Computed values

Au4SrTe in F-43m; r²SCAN; nearest neighbours (Au–Au) 2.85 Å; nearest neighbours (Au–Te) 3.35 Å; nearest neighbours (Sr–Au) 3.35 Å
As3Ni4S4Se in R3; r²SCAN; nearest neighbours (Se–S) 2.25 Å; nearest neighbours (As–S) 2.29 Å; nearest neighbours (Ni–S) 2.34 Å
BP in R-3m; r²SCAN; nearest neighbours (B–B) 1.77 Å; nearest neighbours (B–P) 1.96 Å
C22H28Br2N4O2PdS2 in P-1; r2SCAN+rVV10; nearest neighbours (N–H) 1.02 Å; nearest neighbours (H–C) 1.08 Å; nearest neighbours (C–O) 1.23 Å; nearest neighbours (N–C) 1.32 Å; nearest neighbours (C–C) 1.39 Å; nearest neighbours (C–S) 1.70 Å